Calculated properties

1. TiW₃C₂N₂ (space group P3m1, trigonal), constrained to the CrW₃C₂N₂ lattice: DFT-PBEsol net magnetic moment 0.04 μB/atom
2. Co4CuIn3 (space group P4/mmm): PET-OMat-S (machine-learned potential) volume 14.3 Å³/atom
3. W3Ru4Ti (space group I4/mmm), on the lattice of Nb3Ru4Ti: DFT-HSE06 computed band gap 0.00 eV
4. AuCl3 (space group P21/c), +1.5% biaxial strain in the (001) plane: r2SCAN+D3(BJ) onset of strong absorption (10 per μm) 1.899 eV, reflectance at 589 nm 27.58 %, refractive index at 589 nm 2.817, extinction coefficient at 589 nm 0.995, refractive index at 193 nm 1.710, extinction coefficient at 193 nm 0.476
5. Li₄Sr₄Bi₃Sb (space group I4mm, tetragonal): DD-r2SCANH computed band gap 1.44 eV
6. S (space group C2/c, monoclinic), +1.5% equibiaxial strain in (100), other strain components zero: MS0 computed smallest direct gap 3.002 eV
7. In3AlP3As (space group Pmm2), on the lattice of Ga3AlP3As: DFT-r2SCAN computed smallest direct gap 1.665 eV
8. AlB2-type CrB₂, (0001)-plane biaxial strain: -1.5%: DFT-r2SCAN net magnetic moment 0.67 μB/atom